First-principles data

According to hybrid DFT (HSE06), Li2Mn5O10 (P-1) has a sizes of the largest moments within atomic spheres (Mn) of 4.09 μB.